Calculated properties

RPBE//r²SCAN+rVV10 run on hydroxylated (101) face of α-cristobalite (SiO2) bearing 4.9 Q³ silanols per nm², etch step (*O)2SiF2 + PF3(g) → (*O)SiF3 + *OPF2 (PF3 breaking the Si-O back bond; once the site has reacted with 1 HF), in-plane cell area of 1.63 nm² (remark: r2SCAN+rVV10 missed its lab check on barriers) finished: activation barrier relative to the adsorbed reactants = 2.41 eV, transition state energy ETS referenced to the free reactants = 2.54 eV, back-reaction barrier = 1.14 eV, largest energy rise from any state to a later one on the reaction profile (overall barrier) = 2.54 eV
r²SCAN ΔSCF run on InGaZnO4 in a low-density amorphous state at 4.75 g/cm³, In atom (neighbours O at 2.11, 2.14, 2.32, 2.43 and 2.56 Å; H at 1.79 Å; nearest metal Ga at 3.01 Å; 1.79 Å from the defect) at interstitial H (charge -1; as H on metal; nearest metals In at 1.8 Å, Ga at 2.8 Å, In at 3.1 Å, In at 3.1 Å and Zn at 3.2 Å) (remark: not checked against measurements; a learned potential made the glass; usually not the lowest form at this charge; without the cell's charged background, about 0.2 eV higher per unit of positive charge) finished: In 3d BE shift vs. mean In BE of the defect-free film = -0.08 eV
hybrid DFT (HSE06) run on N on Se's site in free-standing monolayer GeSe (puckered) finished: lowest-energy charge state for a mid-gap Fermi level = -1 e, q_max (stable charge states) = 0.00 e, most negative stable charge state = -1 e
transition-state theory on r²SCAN+rVV10 run on clean Ru(0001), reaction Ti(NMe2)4 → C8H23N4Ti* + H* (by C-H scission; Ti(NMe2)4 = tetrakis(dimethylamido)titanium) at a full inhibitor layer of acetic acid (bound by AcOH → C2H3O2* + ½ H2; 7.6 per nm²), in-plane cell area 1.57 nm², pressure of the gas 10 Pa (remark: not checked against measurements; from a constrained structure, not a true saddle; the final products' energy is unknown; the inhibitors move aside, over an unknown barrier; with estimated vibrations) finished: log10 of the site-normalised net rate (s⁻¹) at 150 °C, parallel reactions not considered = -45.3, log10 of the site-normalised net rate (s⁻¹) at 250 °C, parallel reactions not considered = -38.0, log10 of the site-normalised net rate (s⁻¹) at 350 °C, parallel reactions not considered = -32.9
ωB97M-V//r²SCAN+rVV10 run on amorphous HfO2 with 6.7 OH per 100 Å² of surface, reaction O-H* + HfCpCl3 → O-Hf(C5H5)Cl2* + HCl (HfCpCl3 = trichloro(cyclopentadienyl)hafnium), supercell area of 1.19 nm² (remark: r2SCAN+rVV10 missed its lab check on barriers; from a constrained structure, not a true saddle; one patch of a glass that a learned potential made) finished: activation energy from the adsorbed state = 1.40 eV, ΔETS (vs. separated reactants) = -1.17 eV